{"compound": "AlN", "system": "bismuth substitutional on aluminum, neutral, averaged over directions", "method": "HSE06 (partly with r2SCAN force constants) + T-matrix and Boltzmann transport", "remark": "the same calculation in r2SCAN missed its lab check", "defect concentration giving Δκ_L/κ_L,0 = −10% at room temperature [per cm³]": 1.2e+18, "defect concentration giving Δκ_L/κ_L,0 = −50% at room temperature [per cm³]": 2.9e+19}
{"compound": "the gas-phase reaction Ti(CH3CH(CH3)O)4 → Ti(CH3CH(CH3)O)3(CH3) + CH3CHO", "method": "optB88-vdW//PBE0-D3(BJ)", "remark": "the same calculation in ωB97M-V missed its lab check on main-group barriers", "ΔH‡(298 K), single step [kJ mol⁻¹]": 212.2}
{"compound": "A15 Mo3Ge", "space_group": "Pm-3n", "system": "averaged over orientations, single crystal with fully diffuse surfaces", "method": "r2SCAN with spin–orbit coupling + a Boltzmann size-effect model", "remark": "not checked against measurements; its bulk resistivity comes from a calculation that missed its lab check", "line resistivity at 295 K (5 nm CD, aspect ratio 1) [μΩ-cm]": 33.7, "line resistivity at 295 K (10 nm CD, aspect ratio 1) [μΩ-cm]": 24.3, "line resistivity at 295 K (20 nm CD, aspect ratio 1) [μΩ-cm]": 19.6, "line resistivity at 295 K (50 nm CD, aspect ratio 1) [μΩ-cm]": 17.1}
{"compound": "one Se atom on free-standing monolayer h-BN with a divacancy", "method": "r2SCAN+rVV10", "remark": "r2SCAN+rVV10 missed the one such barrier measured; bonds of the sheet break open; only between two bound sites, not for getting free; leaving the opening costs more", "through-sheet diffusion barrier measured from the landing position [eV]": 0.38}
{"compound": "near-interface V_N, Si3N4 on the polar faces of Al0.25Ga0.75N", "system": "1.4 Å into the amorphous Si3N4 from interface 2, the N face, (000-1), of Al0.25Ga0.75N against Si3N4, at a site bonded to 3 Si", "method": "DFT-HSE06", "remark": "one site in one model; this method missed its lab check", "isotropic part of the 29Si hyperfine tensor at the atom with the largest spin, charge state 0 [MHz]": -617.6}
{"compound": "Ir", "space_group": "Fm-3m", "system": "Pb on Ir's site at the intrinsic stacking fault on (111)", "method": "RPBE on r2SCAN geometries", "remark": "not checked against measurements", "ΔE_seg (site adjacent to the fault plane, nearest position, negative = segregation favored) [eV]": -0.269}
{"compound": "hexagonal Ru", "space_group": "P6_3/mmc", "system": "silicon diffusing by the vacancy mechanism, on Ru's site, paired with a vacancy of Ru", "method": "optB86b-vdW on r2SCAN geometries", "remark": "not checked against measurements", "migration energy in the (001) plane [eV]": 1.74, "upper bound on the migration barrier for three-dimensional diffusion [eV]": 1.75, "highest saddle-point energy for solute jumps, relative to the most stable solute–vacancy pair [eV]": 0.58, "E_b(solute–vacancy), with E_b > 0 for attraction [eV]": 0.33}
{"compound": "P-4m2 Si3Ge with 7.5×10²⁰ Bi atoms/cm³ occupying 6.25% of the Ge positions", "system": "ordered alloy, periodic array of neutral dopants, at the undoped r2SCAN lattice, site symmetry -42m", "method": "DFT-r2SCAN", "remark": "not checked against measurements", "average Bi nearest-neighbor distance [Å]": 2.632, "Bi off-centering distance [Å]": 0.00, "mean undoped-host bond length at the substitution site [Å]": 2.396}